OH-terminated amorphous HfO₂ (6.7 OH nm⁻²), reaction [C2H2N3]* + HfCl4 → Cl* + [C2H2N3]HfCl3* at a full inhibitor layer of 1,2,4-triazole (bound by triazole + OH* → C2H2N3* + H2O; 4.2 per nm²), surface cell area 1.19 nm², p = 10 Pa | transition-state theory on HSE06-D3(BJ)//r2SCAN+rVV10 (remark: not checked against measurements; from a constrained structure, not a true saddle; one patch of a glass that a learned potential made; the product can fall back, so it assumes a further step that takes 1 s; with estimated vibrations) | log10 of the site-normalised net rate (s⁻¹) at 150 °C, parallel reactions not considered: 0.7 | log10 of the site-normalised net rate (s⁻¹) at 250 °C, parallel reactions not considered: 0.6 | log10 of the site-normalised net rate (s⁻¹) at 350 °C, parallel reactions not considered: -1.2